With r2SCAN+rVV10, we obtain for the (211) surface of MgZnSn2As4 in I-4 a surface formation energy of 0.81 J m-2.